DFT results

V4S3O3 (C2, no. 5) by DFT-LDA => net magnetization 0.73 μB/atom